P6/mmm MgB2(10-11) on Fm-3m Cu(111) | r²SCAN+rVV10 | separation work 2.94 J m-2 | shortest interfacial contact distance 2.12 Å | interfacial contact potential -1.38 eV
fcc Cu(111) on 4H-CdBr2(0001) [4H polytype] | r²SCAN+rVV10 with HSE06 band edges (remark: this method failed a lab check: a barrier's change between two metals on one substrate) | n-type Schottky barrier 0.247 eV | p-type Schottky barrier 3.64 eV
cubic PbTe(100)/rhombohedral TlSbTe2(10-14) stack | r²SCAN+rVV10 | separation work 0.646 J m-2 | shortest interfacial contact distance 3.17 Å | interfacial dipole shift -0.0339 eV
amorphous La0.9Al0.1O1.5 on GaN | r2SCAN (remark: a learned potential made the glass) | density ρ of the insulating film 5.83 g/cm^3 | high-frequency dielectric constant of the insulator 4.05
rhombohedral CdCN2(01-12)/tetragonal WO3(001) stack | r²SCAN+rVV10 | separation work 0.417 J m-2 | shortest interfacial contact distance 2.34 Å | interfacial dipole shift -1.10 eV
hexagonal Co(0001)/tetragonal AlInAs2(100) [zincblende (110)] stack | r²SCAN+rVV10 (remark: this method failed a lab check: work of separation) | separation work 2.07 J m-2
cubic PbSe(111)/GaSe(0001) [P6_3/mmc] stack | r²SCAN+rVV10 | separation work 0.189 J m-2 | shortest interfacial contact distance 3.47 Å | interfacial dipole shift 0.0770 eV
I41/amd Sn(100) on Pm-3m SrHg(110) | r²SCAN+rVV10 | separation work 1.38 J m-2 | shortest interfacial contact distance 2.98 Å | interfacial contact potential 1.23 eV